First-principles data

PBEsol+DMFT at 600 K with no U on the anions run on CaCo2Sb2O8 [#64], double counting: following, bands: pbesol, kelvin: 600, wavelength: 633 finished: energy gap of the paramagnetic state in the DFT+DMFT calculation of optical properties = 0.6 eV, reflectivity at 633 nm (DMFT) = 17 %, α_DMFT(λ = 633 nm) = 3.3 per μm, photon energy at which an insulator's DMFT absorption coefficient reaches 5 μm⁻¹ = 2.2 eV, DMFT solar absorptance of a 200 nm film = 41 %
r²SCAN run on MgBe2O3 (magnesium beryllium oxide) [#44], temperature: 300 finished: max. principal κ_L (300 K, BTE, r2SCAN) = 61.62 W m-1 K-1, mean κ_lat at 300 K with no phonon–isotope scattering (r2SCAN phonon BTE) = 48.94 W m-1 K-1, r2SCAN BTE 4ph share of heat-carrying phonon scattering at T = 300 K = 2.8 %, phonon mean-free-path at a normalised accumulated thermal conductivity of 0.5 at 300 K (Peierls–Boltzmann equation, r²SCAN) = 49.2 nm, lattice thermal conductivity along the a axis at 300 K from the Boltzmann transport equation with r2SCAN = 40.76 W m-1 K-1, κ_lat,b (300 K, BTE, r2SCAN) = 61.62 W m-1 K-1
r²SCAN run on zinc blende CdSe [#216] finished: bulk modulus B = 52 GPa [experiment: CdSe (P63mc): bulk modulus 55 GPa]
r²SCAN run on CaIn2N2 (calcium indium nitride) [#166] finished: net magnetization = 0.00 μB per atom
r²SCAN run on Be2TeO5 [#15] finished: volume per atom = 9.8 Å3/atom
r2SCAN+rVV10 run on intermetallic Ba4Pd3Cu3 [#160] finished: volume per atom = 29.0 Å3/atom
r²SCAN run on SrGe2As2 [#166] finished: shear modulus μ = 39 GPa, Young's modulus E = 93 GPa
r²SCAN run on Y2SbTe4 [#63] finished: spin polarization of the current (negative for minority spin) = 0.00 %, smallest unscreened plasma frequency for any polarisation direction = 0.63 eV, maximum plasma frequency over all directions = 6.10 eV, ρ_0λ = 25.9 10⁻¹⁶ Ω m², ρ × λ (best axis) = 17.2 10⁻¹⁶ Ω m², ρ_0λ along the worst transport axis = 841.6 10⁻¹⁶ Ω m²
r²SCAN run on Gd3NbO7 [Ama2] (remark: the magnetic order is undecided) finished: net magnetization = 0.00 μB per atom
r²SCAN run on Mg2SbN [P2/m], (001) surface finished: surface energy σ = 0.86 J m-2
HSE06 run on In5AsP4 [#36] finished: calculated bandgap = 1.27 eV
r²SCAN run on intermetallic V7Fe17Ga4Al4 [#123] finished: volume per atom = 11.6 Å3/atom
r2SCAN+rVV10 run on Sn6Ge7Te10S3 [#146] finished: formation energy = -0.17 eV/atom
r²SCAN run on intermetallic LiMnAu [#129] finished: mass density = 9.22 g/cm³, signed distance to the hull of all other phases (positive above) = 70 meV/atom, atomisation energy per atom = 3.08 eV/atom, density of states at the Fermi level = 0.42 per eV per atom
r²SCAN run on ScHf3N4 (scandium hafnium nitride) [#65] finished: volume per atom = 11.5 Å3/atom
r²SCAN run on Rh2TeO6 [#58] finished: volume per atom = 10.8 Å3/atom
linear response in r2SCAN run on intermetallic Nb2MoGa [#131], spin-orbit: if heavy finished: EPC constant λ = 1.11
r2SCAN with the gap of HSE06, with independent particles run on AuTaO3 [C2/m] finished: max. principal RI (λ = 633 nm) = 2.46
r²SCAN run on BaCa2PN [#194] finished: formation energy = -1.08 eV/atom
r²SCAN run on MgHgSe2 (magnesium mercury selenide) [#122] finished: shear modulus μ = 15 GPa, Young's modulus E = 42 GPa
DD-r2SCANH run on BeB2O4 [#7] finished: calculated bandgap = 12.60 eV
HSE06 run on LiO3 (lithium oxide) [#44] finished: calculated bandgap = 3.18 eV
r²SCAN run on Lu3GaSe2 [I4/mmm] finished: volume per atom = 23.2 Å3/atom
r2SCAN+U run on CsCu2AsO4 [#122] finished: shear modulus μ = 6 GPa, Young's modulus E = 16 GPa